Calculated properties

We ran r²SCAN+rVV10 on Li:Hf0.5Zr0.5O2 in the antipolar Pbca phase, 6.25 cation% Li, with compensating V_O on 4.69% of O sites (unstressed, disorder represented by a single Hf15Zr15Li2O61 quasirandom cell) and found that its effective coordination number around Li is 4.3, its average bond length of Li is 2.068 Å, its effective coordination number around Hf is 6.6, its average bond length of Hf is 2.118 Å, its effective coordination number around Zr is 6.5 and its average bond length of Zr is 2.140 Å.